Simulation summary

With r2SCAN+rVV10//rev-vdW-DF2, we obtain for the reaction Ti(N(CH3)2)Cl* → TiCl* + N(CH3)2* on Al-terminated Al3Ti(110) (remark: this method puts whole depositions too far uphill; may include the slab's own magnetism; the program warned about an electronic state) a reaction energy at infinite separation of the adsorbed species of 0.37 eV.

With RPBE//rev-vdW-DF2, we obtain for the elementary step *Al(acac) → *Al + *acac over Ru(0001) (acac: acetylacetonate) (remark: this method puts whole depositions too far uphill) a reaction energy at infinite separation of the adsorbed species of 0.89 eV.

With optB88-vdW//r2SCAN+rVV10, we obtain for the reaction Ru(EtCp)2 → C14H17Ru* + H* (by C-H scission, on the surface's metal atoms; Ru(EtCp)2 = bis(ethylcyclopentadienyl)ruthenium) at a full inhibitor layer of butanal (bound by butanal → C4H7O* + ½ H2; 5.6 per nm²), less one molecule per cell, on clean TiN(100) (1.78 nm² cell) (remark: not checked against measurements) an energy of the adsorbed products relative to the separated reactants of 1.42 eV.

Calculations on the reaction O-H* + MoO2Cl2 → O-MoO2Cl* + HCl at a full inhibitor layer of (dimethylamino)trimethylsilane (bound by SiMe3(NMe2) + H* → SiC3H9* + C2H7N; 3.0 per nm²) on hydroxylated m-ZrO2(-111) with 4.5 × 10¹⁴ bridging OH/cm² (1.33 nm² cell) with ωB97M-V//r2SCAN+rVV10 (remark: not checked against measurements) yield a ΔEr for non-interacting reactants going to non-interacting products of 0.33 eV.

Calculations on the reaction Si2H5* + H* → SiH2* + SiH4(g) (elimination from an adsorbed fragment; the group's SiH3 leaves with the other site's H) at neighbouring atoms of two dimers in one row (Ge-Si2H5 and Ge-H) on Si(001)-(2×1):H surface, apart from the reacting sites (2.36 nm² cell) with HSE06-D3(BJ)//r2SCAN+rVV10 with a CCSD(T) cluster correction (remark: not checked against measurements) yield an overall reaction energy, products separated of 1.08 eV, a ΔE_rxn (adsorbed products, before desorption) of 0.79 eV and a desorption energy of the volatile product of 0.29 eV.

Calculations on the reaction Ru(tmm)(CO)3 → Ru(tmm)(CO)2* + CO (Ru(tmm)(CO)3 = tricarbonyl(trimethylenemethane)ruthenium) at a full inhibitor layer of benzenethiol (bound by PhSH + NH2* → C6H5S* + NH3; 3.4 per nm²) on non-crystalline Si3N4 with 4.3 surface NH2 and 4.3 surface NH per square nanometer (1.16 nm² cell) with optB88-vdW//r2SCAN+rVV10 (remark: not checked against measurements; its edge-sharing tetrahedra may be unusually reactive; one patch of a glass that a learned potential made; the slab has a lower form) yield an energy of the adsorbed products relative to the separated reactants of 2.23 eV and a ΔEr for non-interacting reactants going to non-interacting products of 2.43 eV.

With HSE06-D3(BJ)//r2SCAN+rVV10, we obtain for the reaction PH3(g) → PH2* + H* (dissociative adsorption) at the two atoms of the upper terrace's last dimer (bare Si and bare Si) on clean Si(001)-2×1 with rebonded SB steps (4.73 nm² cell) (remark: not checked against measurements; a bare dimer is flat rather than buckled in some state; a structure isn't fully relaxed; other bonds change too; the steps were kept buckled, though a level form with spins is lower in some methods) an energy change on going from the separated reactants to the product of -2.32 eV.

With RPBE//rev-vdW-DF2, we obtain for AlH3Br(a) → AlH2Br(a) + H(a) on Al3Sc(111)-Al/Sc (remark: this method puts whole depositions too far uphill) a reaction energy at infinite separation of the adsorbed species of -0.40 eV.

Calculations on NO* + * → N* + O* on Si-terminated tetragonal MoSi2(112), with * a surface site with rev-vdW-DF2 (remark: not checked against measurements; the surface itself rearranges) yield a reaction energy at infinite separation of the adsorbed species of -2.68 eV.

With optB88-vdW//rev-vdW-DF2, we obtain for the elementary step CCCC_ad → 2 C2_ad on Al-terminated Al3Ta(110) (remark: not checked against measurements) a reaction energy at infinite separation of the adsorbed species of 0.43 eV.

With optB88-vdW//rev-vdW-DF2, we obtain for the reaction Mo(acac)2* + H* → Mo(acac)* + Hacac* on Mo(110) (Hacac: acetylacetone (enol), acac: acetylacetonate) (remark: this method puts whole depositions too far uphill) a reaction energy at infinite separation of the adsorbed species of 1.48 eV.

Calculations on the reaction O-H* + Hf(NMe2)4 → O-Hf(NMe2)3* + HNMe2 (Hf(NMe2)4 = tetrakis(dimethylamido)hafnium) at a full inhibitor layer of butanoic acid (bound by nPrCOOH + OH* → C4H7O2* + H2O; 3.4 per nm²), less one molecule per cell, on a-SiO2 with a surface OH coverage of 4.1 per nm² (1.45 nm² cell) with optB88-vdW//r2SCAN+rVV10 (remark: not checked against measurements; one patch of a glass that a learned potential made; the slab has a lower form) yield an energy of the adsorbed products relative to the separated reactants of -3.15 eV and a ΔEr for non-interacting reactants going to non-interacting products of -2.06 eV.